| crystal | space group | functional | result |
|---|---|---|---|
| F2 O5 Ra3 Sc2 | I4/mmm, No. 139 | r²SCAN shifted to the HSE06 gap | long-wavelength refractive index 1.91; clamped-ion dielectric permittivity ε(∞) 3.64; refractive index at a wavelength of 589 nm 1.94; static electronic birefringence 0.017; double refraction for 589 nm light 0.020; Abbe number V$_d$ 39 |
| Ag2ScCl5 | Cmcm | r²SCAN+rVV10 | NN Sc–Cl separation 2.40 Å; NN Ag–Cl separation 2.61 Å |
| O6 Ra1 Sn1 Te1 | P312, No. 149 | r²SCAN with spin–orbit coupling | E$_g$ (r2SCAN+SOC) 3.25 eV |
| Zr6Rh2N | C2/m | r2SCAN | NN Zr–N separation 2.25 Å; NN Zr–Rh separation 2.62 Å |
| Ba5Ga6O14 | Cmc21 | r2SCAN | oxygen 2p occupation number per atom 5.1; oxygen 2p band centre (filled states only, valence band top at zero) -1.63 eV |
| Ag1 Br6 Na1 Pb2 | R3, No. 146 | r²SCAN+rVV10 | energy separation ΔE to the next valence band 0.00 eV |
| Ir6 V1 W1 | P4/mmm, No. 123 | r2SCAN | absorptive part of the interband relative permittivity at 0.5 eV 55; absorptive part of the interband relative permittivity at 0.75 eV 68; absorptive part of the interband relative permittivity at 1 eV 46; absorptive part of the interband relative permittivity at 1.25 eV 55; absorptive part of the interband relative permittivity at 1.5 eV 46; absorptive part of the interband relative permittivity at 2 eV 44 |
| CaLaRh2Al4 | Amm2 | r2SCAN | absorptive part of the interband relative permittivity at 3 eV 14; absorptive part of the interband relative permittivity at 5 eV 5.7 |
| Ag4 Au1 Pd3 | Immm, No. 71 | r2SCAN | average QTAIM atomic volume of Pd 16.5 Å^3; average QTAIM atomic volume of Ag 15.8 Å^3; average QTAIM atomic volume of Au 18.6 Å^3 |
| Fe1 Si1 V2 | Ama2, No. 40 | r2SCAN | average QTAIM atomic volume of V 10.2 Å^3; average QTAIM atomic volume of Fe 12.4 Å^3; average QTAIM atomic volume of Si 15.5 Å^3 |
| In1 La1 Pt2 | Amm2, No. 38 | r2SCAN | avg. Bader charge (La) 1.60 e; avg. Bader charge (Pt) -1.10 e; avg. Bader charge (In) 0.60 e |
| Al1 Cs2 F4 H1 | P4/mmm, No. 123 | r²SCAN shifted to the HSE06 gap | long-wavelength refractive index 1.48; clamped-ion dielectric permittivity ε(∞) 2.18; refractive index at a wavelength of 589 nm 1.49; static electronic birefringence 0.043; double refraction for 589 nm light 0.046; Abbe number V$_d$ 67 |
| In2 Na2 S3 | C2/m, No. 12 | r2SCAN | average QTAIM atomic volume of Na 10.2 Å^3; average QTAIM atomic volume of In 23.5 Å^3; average QTAIM atomic volume of S 35.2 Å^3 |
| Ba1 Bi1 K1 O4 | I4mm, No. 107 | r2SCAN | avg. Bader charge (K) 0.84 e; avg. Bader charge (Ba) 1.59 e; avg. Bader charge (Bi) 2.57 e; avg. Bader charge (O) -1.25 e |
| Ba3 Hf2 O9 V1 | C2/m, No. 12 | r²SCAN+U | largest spin magnetic moment in an atom-centered sphere 0.79 μ_B |
| Ag2 Ga5 Zn4 | C2/m, No. 12 | r2SCAN | bare intraband plasma frequency ħω_p 6.05 eV; smallest principal Drude plasma energy ħω_p 4.56 eV; lowest plasmon energy ħω_pl 12.50 eV; Q$_{LSP}$ (−ε′/ε″) at 633 nm 0.97; solar absorptance of an opaque sample 19 %; luminous transmittance T$_{lum}$ for a 10 nm thin film 12 % |